DFT results

DFT-r2SCAN run on tetragonal Mo5Si3 in I4/mcm finished: net magnetization = 0.00 μB per atom
DFT-r2SCAN run on Sr3Ta2O7 in Cmcm finished: net magnetization = 0.00 μB per atom
DFT-r2SCAN run on WVSb in P4/nmm finished: net magnetization = 0.00 μB per atom
r2SCAN+rVV10 run on BeSrI4 in P2_1/c finished: net magnetization = 0.00 μB per atom
r2SCAN+rVV10 run on Ir2Nb in P4/mcc finished: net magnetization = 0.00 μB per atom
r2SCAN+rVV10 run on Cs2Sc6Te9 in P-62m finished: net magnetization = 0.00 μB per atom
DFT-r2SCAN run on TlTcFe2 in Cmcm (remark: the magnetic order is undecided) finished: net magnetization = 1.39 μB per atom
r2SCAN+rVV10 run on Sn2Cu2Sr3P4 in R-3m finished: net magnetization = 0.00 μB per atom
DFT-r2SCAN run on Na3SeF in P4/mbm finished: net magnetization = 0.00 μB per atom
r2SCAN+rVV10 run on Al2CdTe4 in Pc finished: net magnetization = 0.00 μB per atom
DFT-r2SCAN run on D8₈ Mn5Si3 finished: net magnetization = 1.75 μB per atom
r2SCAN+rVV10 run on Ba2CuHfPO3 in P4/nmm finished: net magnetization = 0.00 μB per atom